DFT results

The etch step (*Ge)2(*GeH)Ge(OH) + H2O(g) → (*Ge)2Ge(OH)2 + *GeH2 (H2O breaking the Ge-Ge dimer bond) on germanium (100) surface in the 2×1 reconstruction with one hydrogen atom at each end of every dimer (1.28 nm² surface cell) was studied in r2SCAN+rVV10, where its Ge-O distance at the transition state (a bond that the reaction forms) equals 2.14 Å, its Ge-H distance at the transition state (a bond that the reaction forms) equals 2.45 Å, its oxygen–hydrogen separation in the transition state for the bond that breaks equals 0.98 Å and its TS bond distance of the Ge–Ge bond cleaved in the reaction equals 3.20 Å.